amorphous In-Ga-Zn oxide (In:Ga:Zn = 2:2:1), Ga atom (neighbours O at 1.84, 1.86, 1.88, 2.00 and 2.24 Å; nearest metal In at 2.83 Å), defect-free, quenched sample 1 | DFT-r2SCAN (remark: not checked against measurements; a learned potential made the glass) | initial-state Ga 1s core-level binding energy shift relative to the Ga average in the defect-free film: -0.04 eV
a-InGaZnO (In:Ga:Zn = 1:4:1), Ga atom (bonded to 4 O; 2.68 Å from the defect) at an O vacancy holding one H (charge +1; as H on metal; the missing O was bonded to 1 In and 2 Ga; nearest metals Zn at 2.0 Å, In at 2.3 Å, Ga at 2.7 Å, Ga at 3.1 Å and Ga at 3.4 Å) | DFT-r2SCAN (remark: not checked against measurements; a learned potential made the glass; includes a lasting rearrangement of the glass; without the cell's charged background, about 0.2 eV higher per unit of positive charge; with the core hole its sign may differ) | initial-state Ga 1s core-level binding energy shift relative to the Ga average in the defect-free film: 0.75 eV | initial-state gallium 1s core-electron binding energy minus that of the same atom without the defect: 0.04 eV
a-InGaZnO4, Ga atom (bonded to 4 O; 3.42 Å from the defect) at an O vacancy (charge 0; the missing O was bonded to 3 In and 1 Ga; nearest metals Ga at 1.4 Å, In at 1.9 Å, In at 2.2 Å, In at 2.6 Å and Ga at 3.4 Å) | DFT-r2SCAN (remark: not checked against measurements; a learned potential made the glass; with the core hole its sign may differ) | initial-state Ga 1s core-level binding energy shift relative to the Ga average in the defect-free film: -0.15 eV | initial-state gallium 1s core-electron binding energy minus that of the same atom without the defect: -0.23 eV
a-InGaZnO (In:Ga:Zn = 1:2:1), Ga atom (bonded to 4 O; 3.14 Å from the defect) at an O vacancy holding one H (charge -1; as H on metal; the missing O was bonded to 1 In, 2 Ga and 1 Zn; nearest metals Zn at 1.8 Å, In at 2.2 Å, Ga at 2.4 Å, Ga at 3.1 Å and Zn at 3.4 Å) | DFT-r2SCAN (remark: not checked against measurements; a learned potential made the glass; it may ionize in a larger cell; metals trap two of the electrons, and in HSE06 such forms are almost never as stable as charge +1; without the cell's charged background, about 0.2 eV higher per unit of positive charge; with the core hole its sign may differ) | initial-state Ga 1s core-level binding energy shift relative to the Ga average in the defect-free film: -0.14 eV | initial-state gallium 1s core-electron binding energy minus that of the same atom without the defect: 0.04 eV
a-InGaZnO (In:Ga:Zn = 1:3:2), Ga atom (bonded to 4 O; 3.88 Å from the defect) at interstitial H (charge -1; as H on metal; nearest metals Zn at 1.7 Å, In at 1.8 Å, Ga at 2.8 Å, In at 3.2 Å and Zn at 3.2 Å) | DFT-r2SCAN (remark: not checked against measurements; a learned potential made the glass; the structure isn't a minimum in HSE06; usually not the lowest form at this charge; without the cell's charged background, about 0.2 eV higher per unit of positive charge; with the core hole its sign may differ) | initial-state Ga 1s core-level binding energy shift relative to the Ga average in the defect-free film: -0.45 eV | initial-state gallium 1s core-electron binding energy minus that of the same atom without the defect: -0.33 eV
a-InGaZnO (In:Ga:Zn = 1:3:6), Ga atom (neighbours O at 1.83, 1.83 and 1.86 Å; H at 1.63 Å; nearest metal Zn at 3.02 Å; 1.63 Å from the defect) at an O vacancy holding one H (charge +1; as H on metal; the missing O was bonded to 1 Ga and 2 Zn; nearest metals Ga at 1.8 Å, Zn at 1.9 Å, Zn at 2.3 Å, Zn at 2.6 Å and Ga at 3.3 Å) | DFT-r2SCAN (remark: not checked against measurements; a learned potential made the glass; without the cell's charged background, about 0.2 eV higher per unit of positive charge; with the core hole its sign may differ) | initial-state Ga 1s core-level binding energy shift relative to the Ga average in the defect-free film: 0.69 eV | initial-state gallium 1s core-electron binding energy minus that of the same atom without the defect: 0.74 eV
gallium zinc oxide (amorphous, 1 Ga per 1 Zn), Ga atom (bonded to 4 O; 3.01 Å from the defect) at an O vacancy holding two H (charge 0; as two H on metals; the missing O was bonded to 2 Ga and 1 Zn; nearest metals Ga at 1.8 Å, Zn at 1.9 Å, Ga at 2.2 Å, Zn at 3.2 Å and Ga at 3.2 Å) | DFT-r2SCAN (remark: not checked against measurements; a learned potential made the glass; with the core hole its sign may differ) | initial-state Ga 1s core-level binding energy shift relative to the Ga average in the defect-free film: 0.07 eV | initial-state gallium 1s core-electron binding energy minus that of the same atom without the defect: -0.12 eV
amorphous In-Ga-Zn oxide (In:Ga:Zn = 1:1:2), Ga atom (bonded to 4 O and 1 H; to 4 O without the defect; 1.70 Å from the defect) at interstitial H (charge -1; as H on metal; nearest metals Zn at 1.7 Å, Ga at 1.7 Å, Zn at 2.9 Å, Zn at 3.0 Å and In at 3.3 Å) | DFT-r2SCAN (remark: not checked against measurements; a learned potential made the glass; usually not the lowest form at this charge; includes a lasting rearrangement of the glass; without the cell's charged background, about 0.2 eV higher per unit of positive charge; with the core hole its sign may differ) | initial-state Ga 1s core-level binding energy shift relative to the Ga average in the defect-free film: -0.28 eV | initial-state gallium 1s core-electron binding energy minus that of the same atom without the defect: -0.27 eV
a-InGaZnO (In:Ga:Zn = 2:3:1), Ga atom (neighbours O at 1.82, 1.84, 1.85 and 1.90 Å; nearest metal Ga at 3.11 Å), melt-quench model no. 1, without defects | DFT-r2SCAN (remark: not checked against measurements; a learned potential made the glass) | initial-state Ga 1s core-level binding energy shift relative to the Ga average in the defect-free film: -0.14 eV
amorphous In-Ga-Zn oxide (In:Ga:Zn = 4:2:3), Ga atom (bonded to 4 O; 3.45 Å from the defect) at an O vacancy holding one H (charge -1; as H on metal; the missing O was bonded to 2 In and 1 Zn; nearest metals In at 1.7 Å, In at 2.1 Å, Zn at 2.1 Å, In at 3.4 Å and In at 3.5 Å) | DFT-r2SCAN (remark: not checked against measurements; a learned potential made the glass; metals trap two of the electrons, and in HSE06 such forms are almost never as stable as charge +1; without the cell's charged background, about 0.2 eV higher per unit of positive charge; with the core hole its sign may differ) | initial-state Ga 1s core-level binding energy shift relative to the Ga average in the defect-free film: -0.46 eV | initial-state gallium 1s core-electron binding energy minus that of the same atom without the defect: 0.16 eV
indium gallium oxide (amorphous, 1 In per 1 Ga), Ga atom (bonded to 4 O; 3.83 Å from the defect) at interstitial H (charge -1; as H on metal; nearest metals In at 1.9 Å, In at 2.3 Å, In at 2.7 Å, In at 3.2 Å and Ga at 3.4 Å) | DFT-r2SCAN (remark: not checked against measurements; a learned potential made the glass; usually not the lowest form at this charge; without the cell's charged background, about 0.2 eV higher per unit of positive charge; with the core hole its sign may differ) | initial-state Ga 1s core-level binding energy shift relative to the Ga average in the defect-free film: 0.13 eV | initial-state gallium 1s core-electron binding energy minus that of the same atom without the defect: -0.06 eV
amorphous In-Ga oxide (In:Ga = 1:2), Ga atom (bonded to 5 O; to 4 O without the defect; 3.83 Å from the defect) at interstitial H (charge -1; as a hydroxyl; nearest metals Ga at 2.5 Å, In at 2.6 Å, Ga at 2.7 Å, In at 2.7 Å and In at 3.5 Å) | DFT-r2SCAN (remark: not checked against measurements; a learned potential made the glass; metals trap two of the electrons, and in HSE06 such forms are almost never as stable as charge +1; includes a lasting rearrangement of the glass; without the cell's charged background, about 0.2 eV higher per unit of positive charge; with the core hole its sign may differ) | initial-state Ga 1s core-level binding energy shift relative to the Ga average in the defect-free film: -0.19 eV | initial-state gallium 1s core-electron binding energy minus that of the same atom without the defect: -0.46 eV
a-InGaZnO (In:Ga:Zn = 3:1:2), Ga atom (bonded to 5 O; to 4 O without the defect; 3.12 Å from the defect) at an O vacancy holding two H (charge +2; as one H on metal and a hydroxyl; the missing O was bonded to 2 In, 1 Ga and 1 Zn; nearest metals In at 2.0 Å, In at 2.2 Å, Ga at 2.2 Å, Zn at 2.9 Å and Ga at 3.4 Å) | DFT-r2SCAN (remark: not checked against measurements; a learned potential made the glass; without the cell's charged background, about 0.2 eV higher per unit of positive charge; with the core hole its sign may differ) | initial-state Ga 1s core-level binding energy shift relative to the Ga average in the defect-free film: 0.41 eV | initial-state gallium 1s core-electron binding energy minus that of the same atom without the defect: 0.05 eV
amorphous In-Ga oxide (In:Ga = 3:1), Ga atom (bonded to 5 O; 3.20 Å from the defect) at interstitial H (charge +1; as a hydroxyl; nearest metals In at 2.4 Å, Ga at 2.6 Å, In at 2.7 Å, In at 2.9 Å and Ga at 3.2 Å) | DFT-r2SCAN (remark: not checked against measurements; a learned potential made the glass; without the cell's charged background, about 0.2 eV higher per unit of positive charge; with the core hole its sign may differ) | initial-state Ga 1s core-level binding energy shift relative to the Ga average in the defect-free film: 0.01 eV | initial-state gallium 1s core-electron binding energy minus that of the same atom without the defect: 0.10 eV
a-Ga2O3, Ga atom (neighbours O at 1.86, 1.89, 1.89, 1.97 and 2.04 Å; nearest metal Ga at 2.93 Å; 2.09 Å from the defect) at an O vacancy (charge +2; the missing O was bonded to 3 Ga; nearest metals Ga at 2.1 Å, Ga at 2.1 Å, Ga at 2.3 Å, Ga at 2.7 Å and Ga at 3.1 Å) | DFT-r2SCAN (remark: not checked against measurements; a learned potential made the glass; without the cell's charged background, about 0.2 eV higher per unit of positive charge; with the core hole its sign may differ) | initial-state Ga 1s core-level binding energy shift relative to the Ga average in the defect-free film: 0.23 eV | initial-state gallium 1s core-electron binding energy minus that of the same atom without the defect: 0.67 eV
indium gallium oxide (amorphous, 2 In per 1 Ga), Ga atom (neighbours O at 1.95, 1.96, 1.97, 2.01 and 2.05 Å; H at 1.81 Å; nearest metal In at 3.12 Å; 1.81 Å from the defect) at interstitial H (charge -1; as H on metal; nearest metals Ga at 1.8 Å, In at 1.8 Å, In at 2.9 Å, Ga at 3.0 Å and Ga at 3.3 Å) | DFT-r2SCAN (remark: not checked against measurements; a learned potential made the glass; usually not the lowest form at this charge; without the cell's charged background, about 0.2 eV higher per unit of positive charge; with the core hole its sign may differ) | initial-state Ga 1s core-level binding energy shift relative to the Ga average in the defect-free film: -0.41 eV | initial-state gallium 1s core-electron binding energy minus that of the same atom without the defect: -0.07 eV